First-principles data

r2SCAN predicts that Rh$_4$Sr$_2$Sb$_3$ (#64) has a colour CIELAB (L*) of 76, a colour CIELAB (a*) of -3, a colour CIELAB (b*) of 10 and a colour CIELAB (C*) of 10.

r2SCAN gives Cd$_2$PtBa (#63) an interband ε2 (0.5 eV) of 37, an interband ε2 (0.75 eV) of 35, an interband ε2 (1 eV) of 33, an interband ε2 (1.25 eV) of 22, an interband ε2 (1.5 eV) of 15 and an interband ε2 (2 eV) of 17.

r2SCAN gives ErB2C2 (P4/mbm) a plasma frequency of 5.28 eV, a rms Fermi velocity of 7.84 ×10⁵ m/s, a resistivity times mean free path of 15.1 ×10⁻¹⁶ Ω m², a lowest plasma frequency of 5.15 eV, a highest plasma frequency of 5.34 eV and a resistivity times mean free path along best axis of 14.2 ×10⁻¹⁶ Ω m².

r2SCAN gives V$_3$Cd$_4$KO$_{12}$ (#9) a mean Bader basin volume (K) of 19.0 Å³, a mean Bader basin volume (Cd) of 14.9 Å³, a mean Bader basin volume (V) of 7.5 Å³ and a mean Bader basin volume (O) of 14.9 Å³.

r2SCAN+U gives V$_3$O$_2$F$_6$ (#2) a distance to the next valence band of its spin of 0.01 eV.

r2SCAN shifted to the HSE06 gap gives GaMo4S8 (F-43m) a direct absorption at 589 nm of 8.7 per μm and an efficiency of an ideal solar cell 0.5 μm thick by direct absorption of 21.4 %.

r2SCAN gives Au$_8$Ag$_2$Ge (#123) a nearest neighbours (Au–Ge) of 2.65 Å, a nearest neighbours (Au–Au) of 2.90 Å and a nearest neighbours (Ag–Au) of 2.91 Å.

r2SCAN+rVV10 gives C24H16Cl4I2N4O4Ru2 (P-1) an energy above hull of 210 meV/atom, a cohesive energy of 5.15 eV/atom, a density of 2.29 g/cm³ and a formation energy with spin-orbit coupling of -0.247 eV/atom.

r2SCAN gives Ag$_2$Ir$_2$Y$_5$ (#64) a unscreened plasma energy of free electrons of 2.44 eV, a least unscreened plasma energy over polarisations of 2.13 eV, a lowest plasmon of 11.72 eV, a plasmonic quality −ε1/ε2 at 633 nm of 0.28, a sunlight absorbed by an opaque piece of 43 % and a daylight through a 10 nm film of 28 %.

r2SCAN predicts that Rh$_2$FeLa$_6$ (#14) has an electrons per atom (filled shells, La 5d) of 2.2, a band centre from the Fermi level (filled shells, La 5d) of -1.65 eV, an electrons per atom (filled shells, La 4f) of 0.2, a band centre from the Fermi level (filled shells, La 4f) of -1.58 eV, an electrons per atom (filled shells, Fe 3d) of 7.0 and a band centre from the Fermi level (filled shells, Fe 3d) of -1.36 eV.

r2SCAN predicts that Cu$_6$SrSb$_4$ (#174) has a field gradient Vzz (Sr) of -0.71 ×10²¹ V/m², a field gradient's asymmetry (Sr) of 0.00, a quadrupole coupling size (Sr) of 5.24 MHz and a highest NQR line (Sr) of 0.874 MHz.

r2SCAN gives PdNb$_8$ (#69) a formation energy of -0.05 eV/atom.

r2SCAN+U shifted to the HSE06 gap predicts that U$_3$F$_{12}$·H$_2$O (#8) has an onset of direct absorption at 1 per μm of 3.41 eV, a calculated onset above band gap of 0.18 eV, an onset of direct absorption at 10 per μm of 6.97 eV, a direct absorption at 589 nm of 0.00 per μm and an efficiency of an ideal solar cell 0.5 μm thick by direct absorption of 1.8 %.

r2SCAN predicts that Sn$_3$PtNi$_2$La$_3$ (#189) has a colour CIELAB (L*) of 78, a colour CIELAB (a*) of 2, a colour CIELAB (b*) of -2 and a colour CIELAB (C*) of 2.

r2SCAN gives Al$_3$FeCa (#221) a site moments (Ca) of 0.08 μB and a site moments (Fe) of 0.98 μB.

r2SCAN predicts that Ni2CoGe (P4/mmm) has an interband ε2 (3 eV) of 12 and an interband ε2 (5 eV) of 9.1.

r2SCAN+U gives KMn(CO3)F (P-6c2) an electrons per atom (filled shells, O 2p) of 4.8, a band centre from the valence band top (filled shells, O 2p) of -3.88 eV, an electrons per atom (filled shells, F 2p) of 5.8 and a band centre from the valence band top (filled shells, F 2p) of -3.95 eV.

r2SCAN gives AuRu$_4$Hf$_5$ (#123) a formation energy of -0.77 eV/atom.

r2SCAN+rVV10 gives Li2B2O4(OH)4 (P21/c) a hole mass (along c) of 3.1 m_e and a hole mass (along b) of 3.6 m_e.

r2SCAN+rVV10 predicts that CoCaP (#129) has a unscreened plasma energy of free electrons of 2.84 eV, a least unscreened plasma energy over polarisations of 2.37 eV, a lowest plasmon of 15.96 eV, a sunlight absorbed by an opaque piece of 46 %, a daylight through a 10 nm film of 37 % and a width of hyperbolic range of 0.00 eV.

r2SCAN+U gives V$_3$TiLi$_3$O$_8$ (#12) an energy above hull of 37 meV/atom and a density of 3.98 g/cm³.

r2SCAN+rVV10 predicts that Bi$_2$FeGd$_6$ (#189) has a magnetisation of 2.09 T and a spin polarisation at Fermi level of 40 %.

r2SCAN gives Ga$_2$AgNiLa (#129) a width of hyperbolic range of 0.00 eV and a mean interband ε2 from 800 to 2500 nm of 39.

r2SCAN+rVV10 gives C$_{10}$H$_{11}$FeN$_4$O$_3$S (#2) an energy above hull of 310 meV/atom, a cohesive energy of 4.78 eV/atom and a density of 1.73 g/cm³.

r2SCAN+rVV10 gives C$_{24}$H$_{28}$B$_2$CaN$_{16}$O$_2$ (#2) an electrons per atom (filled shells, N 2p) of 3.6, a band centre from the valence band top (filled shells, N 2p) of -4.50 eV, an electrons per atom (filled shells, H 1s) of 0.7 and a band centre from the valence band top (filled shells, H 1s) of -6.51 eV.

r2SCAN+U predicts that CrMgSi$_2$O$_6$ (#61) has a nearest neighbours (Si–O) of 1.60 Å, a nearest neighbours (Cr–O) of 2.03 Å and a nearest neighbours (Mg–O) of 2.04 Å.

r2SCAN+rVV10 predicts that MnSb4SeS6 (C2/m) has a mean Bader charge (Mn) of 1.28 e, a mean Bader charge (Sb) of 1.25 e, a mean Bader charge (Se) of -0.78 e and a mean Bader charge (S) of -0.92 e.

r2SCAN gives Nb$_2$Te$_3$ (#11) a mean Bader basin volume (Nb) of 16.4 Å³ and a mean Bader basin volume (Te) of 31.2 Å³.

r2SCAN+rVV10 predicts that SbOF (antimony(III) oxyfluoride) (#62) has an electron mass (along b) of 0.38 m_e, an electron mass (along c) of 0.77 m_e and an electron mass (along a) of 1.2 m_e.

r2SCAN+U+rVV10 predicts that VMn$_3$Br$_8$ (#166) has an electron density of states mass of 7.6 m_e, an effective density of conduction states at 300 K of 5.3e+20 per cm³, a distance to the next conduction band of its spin of 0.00 eV, a hole mass of 8.5 m_e, a hole density of states mass of 17 m_e and an effective density of valence states at 300 K of 1.7e+21 per cm³.

r2SCAN predicts that In$_3$Pt$_2$Mg (#26) has a resistivity times mean free path along worst axis of 36.1 ×10⁻¹⁶ Ω m².

HSE06 gives C$_8$H$_{18}$N$_4$O$_6$ (#14) a calculated band gap of 4.57 eV.